Calculated properties

PbBrI in R-3m, at 2 GPa / SevenNet-0+D3(BJ) (machine-learned potential) / min. optical phonon freq. at Γ (imag. as negative) 21.40 cm^-1
GaCsH2 in #63 / DFT-r2SCAN / hole eff. mass (directional harmonic avg.) 0.245 m0
InRbO2 in #166, +3% [0001] uniaxial strain, lateral dimensions fixed / DFT-r2SCAN / theoretical energy gap 2.6 eV
Pb4CdTe5 in Immm / DFT-r2SCAN / heat of formation -0.5 eV atom⁻¹
BGe2P in I-42d / DFT-PBEsol / heat of formation 0.0 eV atom⁻¹
BeP in #12 / GLLB-SC / theoretical minimum direct band gap 2.029 eV
CuPt3Ca2 in #166 / mBEEF / volume per atom 18 Å³ per atom
LiICl2 in P63/mmc / PBEsol+D3(BJ) / hole eff. mass (directional harmonic avg.) 0.779 m0